First-principles data

| Formula | Symmetry | Theory | Remark | p-type doping limit above the VBM [eV] | E_C − E_F at the n-type dopability limit [eV] |
|---|---|---|---|---|---|
| lithium magnesium silicide (Li2MgSi) | P-43m, #215 | r²SCAN with HSE06 band edges | - | -0.23 | 0.63 |
| Cu2MgGeTe4 | I-42m | r²SCAN+rVV10 with HSE06 band edges | - | -0.10 | 0.46 |
| double perovskite Ba2YTaO6 | Fm-3m, #225 | r²SCAN with HSE06 band edges | The perfect crystal gains by a distortion that a defect or a carrier set off in another calculation, so it is probably unstable at 0 K, and these numbers are for the undistorted form | 1.11 | 0.07 |
| Cu2MgSiTe3S | Cm, #8 | r²SCAN+rVV10 with HSE06 band edges | - | -0.13 | 1.02 |
| baddeleyite-type HfO2 | - | r²SCAN with HSE06 band edges | - | 0.92 | -0.11 |
| ordered Ga0.75Al0.25P | I-42m, #121 | r²SCAN with HSE06 band edges | - | -0.40 | -0.33 |
| Hf3Ni4Bi4 intermetallic | I-42m, #121 | r²SCAN with HSE06 band edges | - | 0.24 | -0.50 |
| Au3NbTe4 | P-43m | r²SCAN+rVV10 with HSE06 band edges | - | -0.40 | 0.79 |
| K2UO4 | I4/mmm | r²SCAN with HSE06 band edges | only lower bounds | 0.68 | -0.54 |
| rubidium thorium fluoride (Rb2ThF6) | P-62m, #189 | r²SCAN with HSE06 band edges | only lower bounds | 0.69 | 0.21 |
| TiGeTe6 | C2/m, #12 | r²SCAN+rVV10 with HSE06 band edges | - | -0.23 | -0.06 |
| AgGaP2Se6 | P-31c, #163 | r²SCAN+rVV10 with HSE06 band edges | - | -0.10 | 0.32 |